Computed values

Within LDA, monoclinic Ni₂GeSi (P2₁) (+2.4% biaxial strain in the (001) plane) is found to have a calculated band gap Eg of 0.00 eV.
hexagonal CO₂ (P6₂22) was studied in HSE03, where its calculated band gap Eg equals 8.19 eV.